| compound | symmetry | functional | result |
|---|---|---|---|
| Zn5Ir2Ni | No. 139 | DFT (r2SCAN) | magnetic moment at the Ni site 0.24 μ_B |
| BaCa6O17As4 | No. 166 | hybrid DFT (HSE06) | calculated minimum direct band gap 4.54 eV; calculated band gap in the presence of spin-orbit coupling 4.53 eV |